Computed values

amorphous In-Ga-Zn oxide (In:Ga:Zn = 4:2:3), O atom (bonded to 2 In and 1 Ga; 2.74 Å from the defect) at an O vacancy (charge 0; the missing O was bonded to 1 In and 2 Ga; nearest metals Ga at 1.5 Å, In at 1.7 Å, Ga at 2.9 Å, In at 3.0 Å and Zn at 3.2 Å) by r2SCAN meta-GGA (remark: such values missed their lab check; a learned potential made the glass) => quadrupole coupling C_Q of ¹⁷O 4.73 MHz, field-gradient asymmetry η 0.71
a-InGaZnO (In:Ga:Zn = 2:1:1), O atom (bonded to 4 In; to 3 In without the defect; 2.98 Å from the defect) at an O vacancy holding two H (charge +2; as one H on metal and a hydroxyl; the missing O was bonded to 3 In; nearest metals In at 1.9 Å, In at 2.1 Å, In at 2.3 Å, In at 3.1 Å and Ga at 3.3 Å) by HSE06 on r2SCAN geometries (remark: such values missed their lab check; a learned potential made the glass) => quadrupole coupling C_Q of ¹⁷O 3.71 MHz
underdense amorphous InGaZnO4 of density 5.24 g/cm³, O atom (bonded to 2 In and 1 Ga; 3.65 Å from the defect) at an O vacancy (charge 0; the missing O was bonded to 1 In and 3 Zn; nearest metals Zn at 1.8 Å, In at 1.9 Å, Zn at 2.3 Å and Zn at 2.7 Å) by r2SCAN meta-GGA (remark: such values missed their lab check; a learned potential made the glass) => quadrupole coupling C_Q of ¹⁷O 5.22 MHz, field-gradient asymmetry η 0.13
amorphous In-Ga-Zn oxide (In:Ga:Zn = 2:2:1), O atom (bonded to 1 In and 2 Ga at 1.85 to 2.18 Å), defect-free, quenched sample 3 by HSE06 on r2SCAN geometries (remark: such values missed their lab check; a learned potential made the glass) => quadrupole coupling C_Q of ¹⁷O 4.36 MHz
amorphous In-Ga-Zn oxide (In:Ga:Zn = 1:2:1), O atom (bonded to 2 In, 1 Ga and 1 Zn at 1.87 to 2.48 Å), defect-free, quenched sample 1 by HSE06 on r2SCAN geometries (remark: such values missed their lab check; a learned potential made the glass) => quadrupole coupling C_Q of ¹⁷O 3.55 MHz
a-InGaZnO (In:Ga:Zn = 1:3:6), O atom (bonded to 4 Zn; 3.85 Å from the defect) at interstitial H (charge +1; as a hydroxyl; nearest metals Ga at 2.3 Å, Zn at 2.5 Å, In at 2.6 Å, In at 2.9 Å and Ga at 2.9 Å) by r2SCAN meta-GGA (remark: such values missed their lab check; a learned potential made the glass) => quadrupole coupling C_Q of ¹⁷O -1.49 MHz, field-gradient asymmetry η 0.89
amorphous ternary oxide containing indium and zinc in a mole ratio of 1 to 1, O atom (bonded to 4 In; 3.34 Å from the defect) at an O vacancy holding two H (charge +2; as one H on metal and a hydroxyl; the missing O was bonded to 4 In; nearest metals In at 2.0 Å, In at 2.1 Å, In at 2.4 Å, In at 2.6 Å and In at 3.5 Å) by r2SCAN meta-GGA (remark: such values missed their lab check; a learned potential made the glass) => quadrupole coupling C_Q of ¹⁷O -2.98 MHz, field-gradient asymmetry η 0.57
amorphous In-Ga-Zn oxide (In:Ga:Zn = 5:1:3), O atom (bonded to 3 In at 2.12 to 2.18 Å), defect-free, quenched sample 1 by r2SCAN meta-GGA (remark: such values missed their lab check; a learned potential made the glass) => quadrupole coupling C_Q of ¹⁷O 4.23 MHz, field-gradient asymmetry η 0.53
a-InGaZnO (In:Ga:Zn = 3:1:1), O atom (bonded to 2 In and 1 Ga at 1.86 to 2.16 Å), no defects, quench #2 by HSE06 on r2SCAN geometries (remark: such values missed their lab check; a learned potential made the glass) => quadrupole coupling C_Q of ¹⁷O 2.12 MHz
amorphous ternary oxide containing indium and zinc in a mole ratio of 1 to 2, O atom (bonded to 1 In and 3 Zn; 3.92 Å from the defect) at interstitial H (charge +1; as a hydroxyl; nearest metals Zn at 2.5 Å, Zn at 2.6 Å, In at 2.6 Å, In at 2.6 Å and Zn at 2.8 Å) by r2SCAN meta-GGA (remark: such values missed their lab check; a learned potential made the glass) => quadrupole coupling C_Q of ¹⁷O 1.84 MHz, field-gradient asymmetry η 0.43
a-InGaZnO (In:Ga:Zn = 4:1:1), O atom (bonded to 2 In and 1 Ga; 2.68 Å from the defect) at interstitial H (charge -1; as H on metal; nearest metals In at 1.9 Å, In at 2.0 Å, Ga at 2.8 Å, In at 3.0 Å and In at 3.1 Å) by LAK on r2SCAN geometries (remark: such values missed their lab check; a learned potential made the glass; usually not the lowest form at this charge) => quadrupole coupling C_Q of ¹⁷O 4.64 MHz
amorphous Ga-Zn oxide (Ga:Zn = 2:1), O atom (bonded to 2 Ga and 2 Zn; to 2 Ga and 1 Zn without the defect; 3.64 Å from the defect) at an O vacancy holding one H (charge -1; as H on metal; the missing O was bonded to 2 Ga and 1 Zn; nearest metals Ga at 1.3 Å, Ga at 2.0 Å, Zn at 2.1 Å, Ga at 3.1 Å and Ga at 3.3 Å) by r2SCAN meta-GGA (remark: such values missed their lab check; a learned potential made the glass; metals trap two of the electrons, and in HSE06 such forms are almost never as stable as charge +1) => quadrupole coupling C_Q of ¹⁷O 3.01 MHz, field-gradient asymmetry η 0.32
a-InGaZnO (In:Ga:Zn = 10:1:1), O atom (bonded to 3 In and 1 Zn; 3.69 Å from the defect) at an O vacancy holding one H (charge -1; as H on metal; the missing O was bonded to 3 In and 1 Zn; nearest metals In at 1.7 Å, In at 2.0 Å, In at 2.3 Å, In at 3.5 Å and In at 3.9 Å) by HSE06 on r2SCAN geometries (remark: such values missed their lab check; a learned potential made the glass; it may ionize in a larger cell; metals trap two of the electrons, and in HSE06 such forms are almost never as stable as charge +1) => quadrupole coupling C_Q of ¹⁷O 1.47 MHz
amorphous ternary oxide containing gallium and zinc in a mole ratio of 5 to 1, O atom (neighbours Ga at 1.84 Å (which has 5 O), Zn at 1.87 Å (4 O), Ga at 1.87 Å (5 O); 2.74 Å from the defect) at an O vacancy holding one H (charge +1; as H on metal; the missing O was bonded to 3 Ga; nearest metals Ga at 1.8 Å, Ga at 2.0 Å, Ga at 2.0 Å, Zn at 3.2 Å and Ga at 3.4 Å) by HSE06 on r2SCAN geometries (remark: such values missed their lab check; a learned potential made the glass; includes a lasting rearrangement of the glass) => quadrupole coupling C_Q of ¹⁷O 4.05 MHz, field-gradient asymmetry η 0.37
amorphous-phase Ga2O3, O atom (bonded to 3 Ga; 2.19 Å from the defect) at interstitial H (charge -1; as H on metal; nearest metals Ga at 1.6 Å, Ga at 1.7 Å, Ga at 2.5 Å, Ga at 2.6 Å and Ga at 3.2 Å) by r2SCAN meta-GGA (remark: such values missed their lab check; a learned potential made the glass; usually not the lowest form at this charge) => quadrupole coupling C_Q of ¹⁷O 4.51 MHz, field-gradient asymmetry η 0.47
a-InGaZnO (In:Ga:Zn = 1:1:4), O atom (bonded to 1 In, 1 Ga and 1 Zn; to 2 In, 1 Ga and 1 Zn without the defect; 3.82 Å from the defect) at interstitial H (charge -1; as H on metal; nearest metals Zn at 1.7 Å, In at 1.8 Å, Zn at 2.6 Å, Ga at 3.2 Å and Zn at 3.2 Å) by r2SCAN meta-GGA (remark: such values missed their lab check; a learned potential made the glass; usually not the lowest form at this charge) => quadrupole coupling C_Q of ¹⁷O 4.36 MHz, field-gradient asymmetry η 0.68